Computed values

Q: What does B2GP-PLYP-D3(BJ)//ωB97X-D3(BJ) give for the gas-phase dissociative ionization e⁻ + HfCp(OMe)3 → HfCp(OMe)2 + OCH3⁺ (rearranged) + 2 e⁻ (remark: not checked against measurements)?
A: The thermodynamic threshold energy at 0 K is 12.11 eV.

Q: What does B2GP-PLYP-D3(BJ)//ωB97X-D3(BJ) give for dissociative electron attachment to gas-phase InFI yielding I⁻ and InF (remark: not checked against measurements)?
A: The thermodynamic threshold energy at 0 K is -2.17 eV.

Q: What does CCSD(T)//ωB97X-D3(BJ) give for the dissociative attachment process e + CH₂I₂ → H + CHI₂⁻ in the gas phase (remark: not checked against measurements)?
A: The thermodynamic threshold energy at 0 K is 2.14 eV.

Q: What does ωB97M-V//ωB97X-D3(BJ) give for the gas-phase ion-pair formation e⁻ + P(NMe2)3 → P(NMe2)2⁺ + NMe2⁻ + e⁻ (remark: not checked against measurements)?
A: The thermodynamic threshold energy at 0 K is 7.93 eV.

Q: What does ωB97M-V//ωB97X-D3(BJ) give for the reaction Y(OH)₂(g) + e⁻ → Y(OH)⁺(g) + OH⁻(g) + e⁻ (remark: not checked against measurements)?
A: The thermodynamic threshold energy at 0 K is 9.33 eV.

Q: What does CCSD(T)//ωB97X-D3(BJ) give for the dipolar dissociation (DD) channel e⁻ + RuHF₃ → F⁻ + [RuHF₂]⁺ + e⁻ (gas phase) (remark: not checked against measurements; a ground state's spin is unsure)?
A: The thermodynamic threshold energy at 0 K is 10.42 eV.

Task: estimate the B2GP-PLYP-D3(BJ)//ωB97X-D3(BJ) result for the gas-phase ion-pair formation e⁻ + MoCl4(NEt2) → MoCl3(NEt2)⁺ + Cl⁻ + e⁻ (remark: not checked against measurements; spin-contaminated).
Answer: thermodynamic threshold energy at 0 K 6.39 eV

Task: estimate the PBE0-D3(BJ)//ωB97X-D3(BJ) result for dissociative electron attachment to gas-phase SbCl₄ yielding Cl⁻ and SbCl₃ (remark: not checked against measurements).
Answer: thermodynamic threshold energy at 0 K -2.50 eV

Task: estimate the B2GP-PLYP-D3(BJ)//ωB97X-D3(BJ) result for CoCl⁻ formation through loss of neutral NH₂ in DEA to gaseous CoCl(NH₂) (remark: not checked against measurements; an electronic state is unsure).
Answer: thermodynamic threshold energy at 0 K 2.05 eV

Q: What does ωB97M-V//ωB97X-D3(BJ) give for the gas-phase dissociative ionization e⁻ + Mg(NHMe)2 → Mg(NHMe) + NHMe⁺ (rearranged) + 2 e⁻ (remark: not checked against measurements)?
A: The thermodynamic threshold energy at 0 K is 9.17 eV.

Task: estimate the ωB97M-V//ωB97X-D3(BJ) result for the gas-phase ion-pair formation e⁻ + Nb(NtBu)Cl2 → NbCl2⁻ + NtBu⁺ (rearranged) + e⁻ (remark: not checked against measurements; a ground state's spin is unsure).
Answer: thermodynamic threshold energy at 0 K 9.80 eV

Task: estimate the ωB97M-V//ωB97X-D3(BJ) result for the CFCFO + O⁺ + 2e⁻ channel in the electron ionization of gas-phase (COF)₂ (parent molecule: oxalyl fluoride) (remark: a ground state's spin is unsure).
Answer: thermodynamic threshold energy at 0 K 21.47 eV

Q: What does PBE0-D3(BJ)//ωB97X-D3(BJ) give for dissociative electron attachment to gas-phase BiOF yielding F⁻ and BiO (remark: not checked against measurements)?
A: The thermodynamic threshold energy at 0 K is 0.61 eV.

Q: What does ωB97M-V//ωB97X-D3(BJ) give for the gas-phase ion-pair formation e⁻ + GeH3(NMe2) → GeH2(NMe2)⁺ + H⁻ + e⁻ (remark: not checked against measurements)?
A: The thermodynamic threshold energy at 0 K is 9.02 eV.

Task: estimate the ωB97M-V//ωB97X-D3(BJ) result for the dissociative attachment process e + CFBr₂ → Br + CFBr⁻ in the gas phase (remark: not checked against measurements).
Answer: thermodynamic threshold energy at 0 K 0.54 eV

Q: What does r2SCAN-D4//ωB97X-D3(BJ) give for the gas-phase dissociative ionization e⁻ + BH2(OSiMe3) → BH(OSiMe3)⁺ + H + 2 e⁻ (remark: not checked against measurements)?
A: The thermodynamic threshold energy at 0 K is 9.92 eV.

Task: estimate the r2SCAN-D4//ωB97X-D3(BJ) result for dissociative electron attachment to gas-phase AsH₂(SH) yielding H⁻ and AsH(SH) (remark: not checked against measurements).
Answer: thermodynamic threshold energy at 0 K 2.09 eV

Task: estimate the r2SCAN-D4//ωB97X-D3(BJ) result for the EI fragmentation IrCl(CO) + e⁻ → [CO]⁺ + IrCl + 2e⁻ (gas phase) (remark: not checked against measurements).
Answer: thermodynamic threshold energy at 0 K 16.78 eV

Task: estimate the CCSD(T)//ωB97X-D3(BJ) result for the gas-phase ion-pair formation e⁻ + Mg(OEt) → Mg⁺ + OEt⁻ + e⁻ (remark: not checked against measurements).
Answer: thermodynamic threshold energy at 0 K 8.53 eV

Task: estimate the B2GP-PLYP-D3(BJ)//ωB97X-D3(BJ) result for the gas-phase ion-pair formation e⁻ + SiMe2F → SiMe2⁺ + F⁻ + e⁻ (remark: not checked against measurements).
Answer: thermodynamic threshold energy at 0 K 9.83 eV

Q: What does ωB97M-V//ωB97X-D3(BJ) give for the gas-phase dissociative ionization e⁻ + SiH2(OEt)2 → SiH2(OEt) + OEt⁺ (rearranged) + 2 e⁻ (remark: not checked against measurements)?
A: The thermodynamic threshold energy at 0 K is 11.29 eV.

Task: estimate the B2GP-PLYP-D3(BJ)//ωB97X-D3(BJ) result for the gas-phase dissociative ionization e⁻ + (SiMeCl2)2 → CH3SiCl2SiCl2CH2⁺ (rearranged) + H + 2 e⁻ (parent molecule: 1,1,2,2-tetrachloro-1,2-dimethyldisilane) (remark: not checked against measurements).
Answer: thermodynamic threshold energy at 0 K 10.05 eV

Q: What does PBE0-D3(BJ)//ωB97X-D3(BJ) give for GeHF⁺ formation from gas-phase GeH₂F (e⁻ + GeH₂F → GeHF⁺ + H + 2e⁻) (remark: not checked against measurements)?
A: The thermodynamic threshold energy at 0 K is 11.52 eV.

Task: estimate the PBE0-D3(BJ)//ωB97X-D3(BJ) result for the gas-phase dissociative electron attachment e⁻ + SiH(NMe2)3 → Si(NMe2)3⁻ + H (remark: not checked against measurements).
Answer: thermodynamic threshold energy at 0 K 2.89 eV

Task: estimate the r2SCAN-D4//ωB97X-D3(BJ) result for the gas-phase dissociative ionization e⁻ + MoCp(allyl)(CO)2 → Mo(allyl)(CO)2⁺ + Cp + 2 e⁻ (remark: not checked against measurements).
Answer: thermodynamic threshold energy at 0 K 11.41 eV

Task: estimate the r2SCAN-D4//ωB97X-D3(BJ) result for ZrBr₃⁺ formation from gas-phase ZrClBr₃ (e⁻ + ZrClBr₃ → ZrBr₃⁺ + Cl + 2e⁻) (remark: not checked against measurements).
Answer: thermodynamic threshold energy at 0 K 12.52 eV

Q: What does ωB97M-V//ωB97X-D3(BJ) give for the gas-phase dissociative electron attachment e⁻ + GeF3(NH2) → GeF3 + NH2⁻ (remark: not checked against measurements)?
A: The thermodynamic threshold energy at 0 K is 3.15 eV.

Task: estimate the PBE0-D3(BJ)//ωB97X-D3(BJ) result for the gas-phase ion-pair formation e⁻ + Hmmp → CH3OCH2C(CH3)OH⁺ + CH3⁻ + e⁻ (parent molecule: 1-methoxy-2-methyl-2-propanol) (remark: not checked against measurements).
Answer: thermodynamic threshold energy at 0 K 9.46 eV

Task: estimate the B2GP-PLYP-D3(BJ)//ωB97X-D3(BJ) result for the gas-phase dissociative ionization e⁻ + VCl3(OEt) → VCl3 + OEt⁺ (rearranged) + 2 e⁻ (remark: not checked against measurements).
Answer: thermodynamic threshold energy at 0 K 9.94 eV

Task: estimate the r2SCAN-D4//ωB97X-D3(BJ) result for the gas-phase ion-pair formation e⁻ + GeOCl2 → GeCl2⁺ + O⁻ + e⁻ (remark: not checked against measurements).
Answer: thermodynamic threshold energy at 0 K 11.94 eV

Task: estimate the r2SCAN-D4//ωB97X-D3(BJ) result for the gas-phase dissociative electron attachment e⁻ + SiH2(vinyl) → SiH(vinyl)⁻ + H (remark: not checked against measurements).
Answer: thermodynamic threshold energy at 0 K 1.81 eV

Q: What does B2GP-PLYP-D3(BJ)//ωB97X-D3(BJ) give for the gas-phase ion-pair formation e⁻ + iBu → CH3CH(CH)CH3⁺ (rearranged) + H⁻ + e⁻ (parent molecule: isobutyl radical) (remark: not checked against measurements)?
A: The thermodynamic threshold energy at 0 K is 9.65 eV.